compound; symmetry; method; average DOS within approximately ±0.2 eV of the Fermi level [states/eV per atom]
Pd2AgCu2In; P-6m2; DFT-PBEsol; 0.357